Computed values

Q: What does PBEsol+U give for SrPbF6 [R-3m]?
A: The total (electronic + ionic) dielectric constant is 26.2.